Simulation summary

Crystal	Symmetry	Case	Functional	Remark	Result
Hg6S3Se2Te	P3m1	on the lattice of Cd6S3Se2Te	PBEsol	-	lowest optical-branch frequency at the BZ center (negative for an imaginary mode) 11.37 1/cm
Mg2 Pb5 Se2 Te5	R3m, #160	-	mBEEF	-	calculated energy gap 0.25 eV
Cu1 K1 O2 Rb2	I4/mmm, #139	-	SOGGA	-	bulk modulus B0 31 GPa
Sc4Se3SCl4	Fmm2	-2% biaxial strain in the (001) plane	r²SCAN+D3(BJ)	without LO-TO splitting	highest Γ-point phonon frequency 341 1/cm